Computed values

PBEsol+SOC gives cubic Ba<sub>2</sub>CeSnO<sub>6</sub> (Fm-3m) a hole mass (harmonic mean over directions) of 1.496 m_e.

rev-vdW-DF2 gives tetragonal SrTiO<sub>3</sub> (P4mm) (remark: doubtful) a hole mass (harmonic mean over directions) of 1.136 m_e.

r²SCAN predicts that monoclinic Sr<sub>2</sub>Al<sub>3</sub>GaSe<sub>8</sub> (Pm) (constrained to the Ba<sub>2</sub>Al<sub>3</sub>GaSe<sub>8</sub> lattice) has a hole mass (harmonic mean over directions) of 0.768 m_e.

HSE06 gives InSnCrCl6 (P3) (+1.5% shear strain between [1-100] and [11-20]) (remark: doubtful) a hole mass (harmonic mean over directions) of 2.312 m_e.

r²SCAN predicts that perovskite KZnF3 (Pm-3m) (-1.2% biaxial strain in the (110) plane) (remark: doubtful) has a hole mass (harmonic mean over directions) of 1.149 m_e.

r²SCAN gives orthorhombic Cd<sub>4</sub>SeSPo<sub>2</sub> (Aem2) (remark: doubtful: the gap is so narrow that the bands may be inverted) a hole mass (harmonic mean over directions) of 0.481 m_e.

r²SCAN predicts that rhombohedral SrReF<sub>6</sub> (R-3) has a hole mass (harmonic mean over directions) of 8.752 m_e and a largest spin moment on one atom of 2.425 μB.

rVV10 predicts that C6H6S6 (P21/c) (+2.4% uniaxial strain along [010]) (remark: doubtful) has a hole mass (harmonic mean over directions) of 3.727 m_e.